Simulation summary

MACE-MPA-0 (machine-learned potential) predicts that a (001) slab of PdNiSi2 (P21/m, #11) (5.8 Å thick film) has a surface energy of 1.49 J/m2.